Si dangling bond with two N and one O back bonds near the Si(001)/Si2N2O interface, 3.5 Å into the amorphous Si2N2O from interface 1, total charge +1, reaction: among the atoms of Si-H + H on an anion, a step that breaks O-H and forms H-H; HISS (remark: one path at one site in one model; a more direct path may be much lower; the H2 is bound to the site; not checked against measurements); forward activation energy 0.76 eV
bare (111)-oriented copper surface, ordered monolayer of the phosphonic acid C12H27O3P (R-PO(OH)2 → RPO3* + H2, R = dodecyl), 3.64 molecules per nm², 1 per cell; optB88-vdW on rev-vdW-DF2 geometries (remark: not checked against measurements); per-molecule reaction energy ΔE_r (from the uncoated surface and gaseous reactant, ΔE_r < 0 favorable) -1.71 eV
alpha-Al2O3, Os_{Al} center, net spin 1 μB at charge -2 and 0 μB at charge -3; HSE06 (remark: one charge is never the lowest (negative U)); (2-/3-) triple acceptor level above the valence band 7.04 eV; (2-/3-) triple acceptor level below the conduction band 1.07 eV
amorphous Ga-Zn-O with Ga:Zn = 1:2, O atom (bonded to 2 Ga and 2 Zn; 3.47 Å from the defect) at an O vacancy (charge 0; the missing O was bonded to 1 Ga and 3 Zn; nearest metals Zn at 1.5 Å, Ga at 1.7 Å, Zn at 2.0 Å, Zn at 3.1 Å and Zn at 3.2 Å); LAK on r2SCAN geometries (remark: such values missed their lab check; a learned potential made the glass); nuclear quadrupole coupling constant C_Q of ¹⁷O 4.17 MHz
amorphous In-Ga-Zn oxide (In:Ga:Zn = 3:2:1), Zn atom (neighbours O at 1.89, 1.96, 1.99 and 2.02 Å; nearest metal In at 2.98 Å), defect-free, quenched sample 2; HSE06 ΔSCF on r2SCAN geometries (remark: not checked against measurements; a learned potential made the glass); Zn 2p XPS binding energy shift vs. the mean over Zn atoms in the defect-free film -0.29 eV
doubly H-occupied O vacancy in amorphous gallium zinc oxide (Ga/Zn = 1/5), mean over sites; DD-PBE0 (remark: a learned potential made the glass; not checked against measurements); (2+/0) transition level below the conduction band 0.42 eV; E_CBM − ε(+2/0), with any energy-lowering hop made in each charge state 0.44 eV
gas-phase reaction GaMe2(nPr) → GaMe2 + nPr; r2SCAN-D4//PBE0-D3(BJ) (remark: not checked against measurements); bond-breaking enthalpy at 298 K 273.3 kJ/mol
gas-phase reaction Hf(CH3O)3Cp + cyclo[OSiH2OSiH2OSiH2] → Hf(OSiH2OSiH2OSiH2(cyclo[CHCHCHCHCH]))(CH3O)3, second reactant: a molecular model of a siloxane ring of three Si; surface modeled: silica; PW6B95-D3(BJ)//ωB97X-D3(BJ) (remark: not checked against measurements; the new group bends back onto the metal, which a surface may not allow); reaction enthalpy ΔH_r (298 K) 34.0 kJ/mol